DFT results

Formula  Case  Method  Remark  Result
180° DW on (010) in o-HfO₂ (Pca21)  with the tetragonal pattern kept and the polar layers in register, strained across the polar axis by +3% along a and 0% along b  DFT (r2SCAN)  not checked against measurements; the functionals may have ended in unlike forms of the wall  domain wall energy per unit area 278.5 mJ/m²
w-Al₀.₇₅₀Lu₀.₂₅₀N with a 180° domain wall on (112̄0)  the armchair inversion boundary, one random arrangement of 240 sites  LDA on r2SCAN+rVV10 geometries  not checked against measurements  domain wall energy per unit area 263 mJ/m²; mean Eb for domain wall motion by one step, wall kept flat 189 mJ/m²
180° DW on (100) in o-Zr₀.₇₅Hf₀.₂₅O₂ (Pca21)  with the tetragonal pattern reversed and the polar layers in register, cations ordered with one Hf in each 12-atom cell  DFT (PBEsol)  not checked against measurements; the functionals may have ended in unlike forms of the wall  domain wall energy per unit area 233.5 mJ/m²